Calculated properties

NaSr₃Ti₄O₁₂ (space group Im-3m), neutral vacant O site (Va_O), at the O-rich extreme by r²SCAN → formation energy -0.30 eV
In16SnSe7S16 (space group Cmm2) by HSEsol → calculated energy band gap 1.86 eV